Crystal & Space group & Functional & Result \\
\hline
monoclinic Co2BiYSe5 & Cm & r2SCAN+rVV10 & site magnetic moment (max.) 2.27 Bohr magnetons; saturation magnetization 0.00 T; energy by which FM order is favored over the best competing order -122 meV per magnetic atom \\
tetragonal Au5RbFr4 & I4/m & DFT (r2SCAN) & average volume per atom 48.3 Å³/atom \\